DFT results

the gas-phase dissociative ionization e⁻ + SiH(OEt)3 → Si(OEt)3⁺ + H + 2 e⁻ / ωB97M-V//ωB97X-D3(BJ) (remark: not checked against measurements) / thermochemical threshold energy at 0 K 9.86 eV
gas-phase ion-pair formation e⁻ + Ti(C5Me5)(OMe) → Ti(C5Me5)⁺ + OCH3⁻ + e⁻ / ωB97M-V//ωB97X-D3(BJ) (remark: not checked against measurements) / thermochemical threshold energy at 0 K 8.59 eV
the gas-phase ion-pair formation e⁻ + Bi(SH) → Bi⁺ + SH⁻ + e⁻ / r²SCAN-D4//ωB97X-D3(BJ) (remark: not checked against measurements; an atom's spin-orbit lowering may be too small) / thermochemical threshold energy at 0 K 7.58 eV
gas-phase DEA pathway of Ni(CO)4 with Ni(CO)3⁻ as the ionic fragment and CO as the neutral fragment / ωB97M-V//ωB97X-D3(BJ) (remark: not checked against measurements; the double hybrid and the other functionals disagree) / thermochemical threshold energy at 0 K 0.09 eV
gas-phase dissociative electron attachment e⁻ + AlMe2(OSiH3) → AlMe(OSiH3) + CH3⁻ / CCSD(T)//ωB97X-D3(BJ) (remark: not checked against measurements) / thermochemical threshold energy at 0 K 3.48 eV
the gas-phase dissociative electron attachment e⁻ + WCl4(NH2) → WCl4 + NH2⁻ / PBE0-D3(BJ)//ωB97X-D3(BJ) (remark: not checked against measurements) / thermochemical threshold energy at 0 K 2.55 eV
the gas-phase dissociative ionization e⁻ + Ir(acac)2 → Ir(acac) + acac⁺ (rearranged) + 2 e⁻, acac: acetylacetonato / PBE0-D3(BJ)//ωB97X-D3(BJ) (remark: not checked against measurements) / thermochemical threshold energy at 0 K 13.40 eV
gas-phase dissociative ionization e⁻ + Si(OMe)3(OtBu) → Si(OMe)2(OtBu)⁺ + OCH3 + 2 e⁻ / PBE0-D3(BJ)//ωB97X-D3(BJ) (remark: not checked against measurements) / thermochemical threshold energy at 0 K 10.92 eV
the gas-phase dissociative ionization e⁻ + In(acac) → In + acac⁺ (rearranged) + 2 e⁻, acac: acetylacetonato / PBE0-D3(BJ)//ωB97X-D3(BJ) (remark: not checked against measurements) / thermochemical threshold energy at 0 K 12.15 eV
electron-induced dipolar dissociation (DD) of an isolated ZnI molecule into Zn⁺ and I⁻ / r²SCAN-D4//ωB97X-D3(BJ) (remark: not checked against measurements) / thermochemical threshold energy at 0 K 7.72 eV
gas-phase dissociative electron attachment e⁻ + VEtCl3 → VEtCl2⁻ (rearranged) + Cl / PBE0-D3(BJ)//ωB97X-D3(BJ) (remark: not checked against measurements) / thermochemical threshold energy at 0 K 1.35 eV
gas-phase dissociative electron attachment e⁻ + AlH2(NMe3) → AlH(NMe3)⁻ (as loosely held pieces) + H / r²SCAN-D4//ωB97X-D3(BJ) (remark: not checked against measurements) / thermochemical threshold energy at 0 K 2.96 eV
gas-phase dissociative ionization e⁻ + nHexNH2 → CH3CH2CH2CH2CH2CH2NH⁺ (rearranged) + H + 2 e⁻, parent molecule: hexylamine / r²SCAN-D4//ωB97X-D3(BJ) / thermochemical threshold energy at 0 K 9.23 eV
reaction HfO(OH)2(g) + e⁻ → HfO(OH)⁺(g) + OH⁻(g) + e⁻ / PBE0-D3(BJ)//ωB97X-D3(BJ) (remark: not checked against measurements) / thermochemical threshold energy at 0 K 10.70 eV
gas-phase ion-pair formation e⁻ + PO(OMe) → PO⁻ + OCH3⁺ (rearranged) + e⁻ / CCSD(T)//ωB97X-D3(BJ) (remark: not checked against measurements) / thermochemical threshold energy at 0 K 10.40 eV
gas-phase dissociative ionization e⁻ + Mo(allyl)(CO) → Mo(allyl) + CO⁺ + 2 e⁻ / ωB97M-V//ωB97X-D3(BJ) (remark: not checked against measurements; a ground state's spin is unsure) / thermochemical threshold energy at 0 K 15.66 eV
loss of H⁻ from SiH(OH)3 on gas-phase electron attachment to leave neutral Si(OH)3 / CCSD(T)//ωB97X-D3(BJ) (remark: not checked against measurements) / thermochemical threshold energy at 0 K 3.43 eV
gas-phase DI channel e⁻ + IrO3 → 2e⁻ + IrO2⁺ + O / B2GP-PLYP-D3(BJ)//ωB97X-D3(BJ) (remark: not checked against measurements; the double hybrid and the other functionals disagree; spin-contaminated) / thermochemical threshold energy at 0 K 13.82 eV
gas-phase dissociative electron attachment e⁻ + GeCl3(OPh) → GeCl3 + OPh⁻ / r²SCAN-D4//ωB97X-D3(BJ) (remark: not checked against measurements) / thermochemical threshold energy at 0 K 0.43 eV
gas-phase dissociative electron attachment e⁻ + ZrCpMe3 → ZrCpMe2⁻ + CH3 / r²SCAN-D4//ωB97X-D3(BJ) (remark: not checked against measurements; a ground state's spin is unsure) / thermochemical threshold energy at 0 K 2.64 eV
gas-phase dissociative electron attachment e⁻ + SiMe3Et → SiMe2Et⁻ + CH3 / CCSD(T)//ωB97X-D3(BJ) (remark: not checked against measurements) / thermochemical threshold energy at 0 K 2.96 eV
the gas-phase dissociative ionization e⁻ + NHF2 → NF2 + H⁺ + 2 e⁻ / CCSD(T)//ωB97X-D3(BJ) (remark: not checked against measurements) / thermochemical threshold energy at 0 K 16.72 eV
the gas-phase dissociative ionization e⁻ + ZrMeCl2 → ZrCl2 + CH3⁺ + 2 e⁻ / PBE0-D3(BJ)//ωB97X-D3(BJ) (remark: not checked against measurements) / thermochemical threshold energy at 0 K 13.08 eV
ionizing electron–AlCl2(AsH3) collision in the gas phase that yields the AlCl2 cation, a neutral AsH3 fragment and 2 free electrons / CCSD(T)//ωB97X-D3(BJ) (remark: not checked against measurements) / thermochemical threshold energy at 0 K 8.21 eV
gas-phase dissociative electron attachment e⁻ + Y(OMe)2 → Y(OMe) + OCH3⁻ / PBE0-D3(BJ)//ωB97X-D3(BJ) (remark: not checked against measurements) / thermochemical threshold energy at 0 K 3.04 eV
gas-phase dissociative ionization e⁻ + SiMe2(OSiMe3)2 → CH3Si(O)(CH3)OSi(CH3)3⁺ (rearranged) + SiMe3 + 2 e⁻, parent molecule: octamethyltrisiloxane / PBE0-D3(BJ)//ωB97X-D3(BJ) (remark: not checked against measurements) / thermochemical threshold energy at 0 K 11.45 eV
gas-phase ion-pair formation e⁻ + GaMe(NHMe) → GaMe⁺ + NHMe⁻ + e⁻ / r²SCAN-D4//ωB97X-D3(BJ) (remark: not checked against measurements) / thermochemical threshold energy at 0 K 9.32 eV
the gas-phase dissociative electron attachment e⁻ + HfMe(NMe2) → Hf(NMe2) + CH3⁻ / r²SCAN-D4//ωB97X-D3(BJ) (remark: not checked against measurements; the spin-orbit correction may lower a closed shell slightly too much) / thermochemical threshold energy at 0 K 3.08 eV
gas-phase negative ion formation via e⁻ + GeH3(SH) → GeH2(SH)⁻ + H / B2GP-PLYP-D3(BJ)//ωB97X-D3(BJ) (remark: not checked against measurements) / thermochemical threshold energy at 0 K 1.39 eV
gas-phase ion-pair formation e⁻ + Ti(NH2)2(NMe2)2 → Ti(NH2)(NMe2)2⁺ + NH2⁻ + e⁻ / PBE0-D3(BJ)//ωB97X-D3(BJ) (remark: not checked against measurements) / thermochemical threshold energy at 0 K 8.91 eV
gas-phase DEA reaction e⁻ + BS → B⁻ + S / CCSD(T)//ωB97X-D3(BJ) (remark: not checked against measurements) / thermochemical threshold energy at 0 K 5.38 eV
gas-phase negative ion formation via e⁻ + BCl2Br → BCl2⁻ + Br / B2GP-PLYP-D3(BJ)//ωB97X-D3(BJ) (remark: not checked against measurements) / thermochemical threshold energy at 0 K 2.99 eV